Simulation summary

Q: What does EV93 give for orthorhombic In$_2$Au$_3$Pd$_6$Sb (Immm, #71)?
A: The density of states within about 0.4 eV of the Fermi level is 0.403 states/eV per atom.